First-principles data

## cubic Al8SbAs7 (F-43m), lanthanum dopant on an aluminum site, ordered alloy, 16e Wyckoff site, 4-fold As coordination, average bond length 2.48 Å
HSE06 hybrid DFT results
La–As nearest-neighbour bond length for charge 0: 2.82 angstrom
off-center displacement of La (charge state 0): 0.78 angstrom

## InAl3As4 (P-43m), La on In's site, an ordered alloy
DD-RSH-CAM results
La–As nearest-neighbour bond length for charge +1: 2.85 angstrom
off-center displacement of La (charge state +1): 0.41 angstrom
La–As nearest-neighbour bond length for charge 0: 2.84 angstrom
off-center displacement of La (charge state 0): 0.06 angstrom